{"compound": "zirconium diselenide", "space_group": "P63mc", "system": "electrons", "method": "HSE06 with spin–orbit coupling", "Seebeck coefficient (1e+18 cm⁻³ doping, 600 K) [μV/K]": -722, "Seebeck coefficient (1e+19 cm⁻³ doping, 600 K) [μV/K]": -524, "Seebeck coefficient (1e+20 cm⁻³ doping, 600 K) [μV/K]": -326, "Seebeck coefficient (1e+21 cm⁻³ doping, 600 K) [μV/K]": -133}
{"compound": "AsSbSe2Te", "space_group": "R3m", "system": "holes", "method": "r2SCAN with spin–orbit coupling", "remark": "The undoped crystal's own electrons and holes change the coefficient by 10 μV/K or more up to 10¹⁹ per cm³ at 600 K and up to 10²⁰ at 900 K, and the second set's often at heavier doping and lower temperature too. Those values hang on the gap, and on giving electrons and holes the same relaxation time. r2SCAN usually makes a gap too narrow. HSE06 gives these bands a gap of 0.32 eV", "Seebeck coefficient (1e+18 cm⁻³ doping, 600 K) [μV/K]": 75, "Seebeck coefficient (1e+19 cm⁻³ doping, 600 K) [μV/K]": 344, "Seebeck coefficient (1e+20 cm⁻³ doping, 600 K) [μV/K]": 228, "Seebeck coefficient (1e+21 cm⁻³ doping, 600 K) [μV/K]": 80}
{"compound": "Ag2HgSI2", "space_group": "Cmc21", "system": "electrons", "method": "r2SCAN with spin–orbit coupling", "Seebeck coefficient (1e+18 cm⁻³ doping, 600 K) [μV/K]": -420, "Seebeck coefficient (1e+19 cm⁻³ doping, 600 K) [μV/K]": -228, "Seebeck coefficient (1e+20 cm⁻³ doping, 600 K) [μV/K]": -79}
{"compound": "BeCuGaSe3", "space_group": "Cm", "system": "holes", "method": "HSE06 with spin–orbit coupling", "Seebeck coefficient (1e+18 cm⁻³ doping, 600 K) [μV/K]": 624, "Seebeck coefficient (1e+19 cm⁻³ doping, 600 K) [μV/K]": 426, "Seebeck coefficient (1e+20 cm⁻³ doping, 600 K) [μV/K]": 229, "Seebeck coefficient (1e+21 cm⁻³ doping, 600 K) [μV/K]": 58}